[MACE-MPA-0 (machine-learned potential)] phenacite-type germanium nitride, under 15 GPa: volume = 12 Å³/atom
[AM05] tetragonal Ir3Ga2Al (P4/mmm): density of states within about 0.2 eV of the Fermi level = 0.392 states/eV per atom